First-principles data

formula & case & method & remark & result \\
\hline
gaseous Cr(O)H2 & name: dihydridooxochromium & ωB97M-V//ωB97X-D3(BJ) & not checked against measurements & AEA 2.13 eV \\
gaseous CH3OCHCH2OCH3 & - & ωB97M-V//ωB97X-D3(BJ) & not checked against measurements & adiabatic electron affinity (anion is a weakly bound complex of fragments) 1.28 eV \\
gaseous GaO & name: gallium monoxide & r2SCAN-D4//ωB97X-D3(BJ) & this method's mean absolute error is over its lab check's limit & AEA 2.44 eV \\
gaseous BCl2(OEt) & name: dichloro(ethoxy)borane & ωB97M-V//ωB97X-D3(BJ) & not checked against measurements; the ion is at best metastable; a dipole-bound anion wouldn't show in this basis & AEA -0.40 eV \\
gaseous LuI & name: lutetium monoiodide & B2GP-PLYP-D3(BJ)//ωB97X-D3(BJ) & not checked against measurements; includes a large, rough spin-orbit shift; more diffuse functions might bind the anion more & AEA 0.33 eV \\
gaseous C6F12O & name: perfluoro(2-methyl-3-pentanone) & PBE0-D3(BJ)//ωB97X-D3(BJ) & this method's mean absolute error is over its lab check's limit & AEA 1.76 eV \\
gaseous NbO(OMe) & name: methoxooxoniobium & ωB97M-V//ωB97X-D3(BJ) & not checked against measurements; a ground state's spin is unsure & AEA 1.05 eV; vertical detachment energy of the anion 1.25 eV \\
gaseous CH3OO & name: methylperoxyl radical & PBE0-D3(BJ)//ωB97X-D3(BJ) & this method's mean absolute error is over its lab check's limit & AEA 0.87 eV \\
gaseous C5F12 & name: perfluoropentane & ωB97M-V//ωB97X-D3(BJ) & not checked against measurements & AEA (highly stretched anion) 0.16 eV; vertical electron detachment energy of the strongly stretched anion 3.22 eV \\
gaseous SiF3(OSiMe3) & name: trifluoro(trimethylsiloxy)silane & B2GP-PLYP-D3(BJ)//ωB97X-D3(BJ) & not checked against measurements; the ion is at best metastable; a dipole-bound anion wouldn't show in this basis & AEA -0.75 eV \\
gaseous RuF5 & name: ruthenium pentafluoride & CCSD(T)//ωB97X-D3(BJ) & not checked against measurements; a ground state's spin is unsure & AEA 4.83 eV \\
gaseous Ni(CO)2(NMe3) & name: dicarbonyl(trimethylamine)nickel & PBE0-D3(BJ)//ωB97X-D3(BJ) & not checked against measurements; the double hybrid and the other functionals disagree; more diffuse functions might bind the anion more; the ion is at best metastable; a dipole-bound anion wouldn't show in this basis & AEA 0.04 eV \\
gaseous Si(nBu)Cl2 & name: butyldichlorosilicon & CCSD(T)//ωB97X-D3(BJ) & - & AEA 2.27 eV \\
gaseous WO2(OEt) & name: ethoxodioxotungsten & ωB97M-V//ωB97X-D3(BJ) & not checked against measurements & AEA 2.09 eV \\
gaseous FeCl2(CO)3 & name: tricarbonyldichloroiron & ωB97M-V//ωB97X-D3(BJ) & not checked against measurements; far from the other functionals; a ground state's spin is unsure & AEA 2.40 eV \\
gaseous SiMe(CF3) & name: methyl(trifluoromethyl)silicon & PBE0-D3(BJ)//ωB97X-D3(BJ) & this method's mean absolute error is over its lab check's limit & AEA 1.47 eV \\
gaseous Ni(CO)3(CNMe) & name: tricarbonyl(methyl isocyanide)nickel & ωB97M-V//ωB97X-D3(BJ) & not checked against measurements; the double hybrid and the other functionals disagree; the ion is at best metastable; a dipole-bound anion wouldn't show in this basis & AEA -0.20 eV \\
gaseous SiHMeCl2 & name: dichloro(methyl)silane & r2SCAN-D4//ωB97X-D3(BJ) & this method's mean absolute error is over its lab check's limit; the ion is at best metastable & AEA 0.22 eV \\
gaseous C7H5O2 (SMILES [O]C(=O)c1ccccc1) & - & ωB97M-V//ωB97X-D3(BJ) & not checked against measurements & AEA 3.58 eV \\
gaseous TiCp(NMe2) & name: (cyclopentadienyl)(dimethylamido)titanium & ωB97M-V//ωB97X-D3(BJ) & not checked against measurements; a ground state's spin is unsure; more diffuse functions might bind the anion more & AEA 0.02 eV; vertical detachment energy of the anion 0.07 eV \\
gaseous ZrH2F & name: fluorodihydridozirconium & CCSD(T)//ωB97X-D3(BJ) & not checked against measurements; a ground state's spin is unsure & AEA 0.74 eV; vertical detachment energy of the anion 0.84 eV \\
gaseous CF3CCCF2 & - & ωB97M-V//ωB97X-D3(BJ) & not checked against measurements & AEA 2.25 eV \\
gaseous CF3CH2CF3 & name: 1,1,1,3,3,3-hexafluoropropane & r2SCAN-D4//ωB97X-D3(BJ) & not checked against measurements; the ion is at best metastable & adiabatic EA with rearrangement of the anion -0.30 eV; anion vertical detachment energy (after anion rearrangement) 3.27 eV \\
gaseous SeHEt & name: ethylhydridoselenium & ωB97M-V//ωB97X-D3(BJ) & not checked against measurements; the ion is at best metastable & adiabatic electron affinity (anion is a weakly bound complex of fragments) -0.34 eV; anion VDE (anion is a weakly bound complex of fragments) 2.22 eV \\